formula & space group & case & method & remark & result \\
\hline
Ge$_2$Si$_5$C & P3m1, No. 156 & neutral Ge-on-Si antisite (site 2 of 5), periodic cell with 32 atoms & PBEsol & - & mean density of states in a window of roughly ±0.4 eV centred on E$_F$ 0.102 states/eV per atom \\
VB$_3$ & R-3m, No. 166 & - & PBEsol & - & lowest zone-center optical phonon frequency (negative if imaginary) 229.7 cm⁻¹ \\
(100) LaRuNAs surface & P4/nmm, No. 129 & 6.1 Å thick film & HSEsol & doubtful: it includes the strain energy of another functional's geometry & surface formation energy 1.6 J m⁻² \\
(100) ordered In$_{0.8}$Ga$_{0.2}$P surface & I-4m2, No. 119 & 4.1 Å thick film & r2SCAN+D3(BJ) & - & electron affinity (EA) 3.8 eV \\
CdGe2O5 & P-1 & - & HSEsol & - & computed band gap 3.5 eV \\
ordered In$_{0.625}$Ga$_{0.375}$Se$_{0.5}$S$_{0.5}$ & P1, No. 1 & neutral vacancy on the Se sublattice (site 4 of 4), pure-element reservoirs, 32-atom supercell & PET-MAD-S 1.6+D3(BJ) (machine-learned potential) & - & energy of formation 2.5 eV \\
TaW$_5$Mo$_2$ & I4/mmm, No. 139 & neutral Mo-on-W antisite (next to 8 W), pure-element reservoirs, 32-atom supercell & HSE06 & doubtful: it includes the strain energy of another functional's geometry & energy of formation 0.0 eV \\
Sr$_4$AsPClBr & P2/m, No. 10 & - & HSE06 & - & average volume per atom 32 Å³ per atom \\
HfPtGe & P31m, No. 157 & Pt-site Ir, site fraction 1/9 & HSE06 & doubtful: the cells may differ in a second way, such as a distortion that only some of them made, so their differences needn't come from the stated change & mean density of states in a window of roughly ±0.4 eV centred on E$_F$ 0.262 states/eV per atom \\
Ti$_2$VSn & - & (110)-cut slab, roughly 12 angstroms thick, using the ordered phase's crystallographic axes, outermost tin atoms replaced by silicon & PBEsol & - & work function 4.3 eV \\
UCoP2 & P4/nmm & (100) surface, 7.3 Å film & SevenNet-0 (machine-learned potential) & - & surface formation energy 1.3 J m⁻² \\
MgB7 & C2/m & P substituting for B (site 1 of 5), 1 in 56 & HSE06 & doubtful: it includes the strain energy of another functional's geometry & substitution energy E$_{sub}$ 3.6 eV \\